{"compound": "Si3P2S3", "space_group": "Fm-3m", "method": "r2SCAN meta-GGA", "enthalpy of formation [eV/atom]": -0.48}
{"compound": "SrLa3Cr2Ru2O12 (001) surface", "space_group": "P1", "method": "r2SCAN meta-GGA", "E_surf [J m⁻²]": 1.40}
{"compound": "ScSb3Se6", "space_group": "P21/c", "method": "r2SCAN+rVV10", "bulk modulus B [GPa]": 33}
{"compound": "BaSc2Hf2N5", "space_group": "R-3m", "method": "r2SCAN meta-GGA", "enthalpy of formation [eV/atom]": -1.88}
{"compound": "CdZn2O3", "space_group": "Cmc21", "method": "HSE06 hybrid DFT", "calculated Eg (direct) [eV]": 1.88, "calculated Eg^SOC [eV]": 1.86}
{"compound": "MgAl2SnN4 (211) surface", "space_group": "P-421c", "method": "r2SCAN meta-GGA", "remark": "may be polar", "E_surf [J m⁻²]": 2.53}
{"compound": "ZrW4Zn", "space_group": "P4/nmm", "method": "r2SCAN meta-GGA", "net spin moment [Bohr magnetons per atom]": 0.00}
{"compound": "KNiIn4", "space_group": "Cmcm", "method": "r2SCAN meta-GGA", "volumetric mass density [g cm⁻³]": 6.40, "E_compound − E_competing phases [meV/atom]": 98, "cohesive energy of the solid [eV/atom]": 2.67, "DOS at EF [per eV per atom]": 0.42}
{"compound": "Sc4Sn3O12", "space_group": "P-1", "method": "derived from a search for surface states (r2SCAN)", "remark": "may differ on a face or cut of like energy", "fraction of the bulk semilocal band gap retained at the surface [%]": 86}
{"compound": "Ac2NF", "space_group": "R-3m", "method": "r2SCAN meta-GGA", "enthalpy of formation [eV/atom]": -2.03}
{"compound": "Eu6Cl3F11", "space_group": "Pm", "method": "r2SCAN meta-GGA", "bulk modulus B [GPa]": 59}
{"compound": "Ti3W3Re3Pd", "space_group": "P4/mmm", "method": "r2SCAN meta-GGA", "enthalpy of formation [eV/atom]": -0.32}
{"compound": "LiThCu4", "space_group": "F-43m", "method": "r2SCAN meta-GGA", "modulus of rigidity (G) [GPa]": 38, "elastic modulus [GPa]": 102}
{"compound": "Li2Co12Ni7", "space_group": "P-3m1", "method": "r2SCAN meta-GGA", "remark": "the magnetic order is undecided", "net spin moment [Bohr magnetons per atom]": 1.22}
{"compound": "K4Bi3SbO12", "space_group": "R-3", "system": "(0001) surface", "method": "r2SCAN meta-GGA", "E_surf [J m⁻²]": 0.26}
{"compound": "Ta4GeC3", "space_group": "P63/mmc", "method": "r2SCAN meta-GGA", "calculated VBM–CBM gap [eV]": 0.00}